First-principles data

r2SCAN+U run on CaFe2(SeO3)4 [P1] finished: energy above hull = 4 meV/atom, density = 4.21 g/cm³
r2SCAN+rVV10 run on orthorhombic BaS2 (barium disulfide) [Immm] finished: field gradient Vzz (Ba) = 6.23 ×10²¹ V/m², field gradient's asymmetry (Ba) = 0.22, quadrupole coupling size (Ba) = 35.6 MHz, highest NQR line (Ba) = 17.9 MHz, field gradient Vzz (S) = 27.5 ×10²¹ V/m², field gradient's asymmetry (S) = 0.07
HSE06 hybrid DFT run on Fr2Fe3F8 [C2/m] finished: sizes of the largest moments within atomic spheres (Fe) = 3.50 μB
r2SCAN meta-GGA run on orthorhombic NbMnRh2 intermetallic [Pmmn] finished: volume = 14.8 Å³ per atom